tetragonal Cs2F5OSb [I4mm, #107]
functional: MS-PBEl
remark: doubtful
hole mass (harmonic mean over directions): 5.212 m_e

tetragonal Al4As2NP [I-4, #82]
functional: vdW-DF3-opt2
remark: doubtful
hole mass (harmonic mean over directions): 1.081 m_e

rhombohedral LiNOSi [R3m, #160]
functional: PBEsol
remark: doubtful
hole mass (harmonic mean over directions): 1.758 m_e

rhombohedral C7Si6Ti [R3m, #160]
functional: PBEsol
hole mass (harmonic mean over directions): 0.818 m_e
shear modulus (Hill average): 84.53 GPa
Young's modulus (Hill average): 223.9 GPa
elastic constant C11: 448.3 GPa
elastic constant C12: 113.8 GPa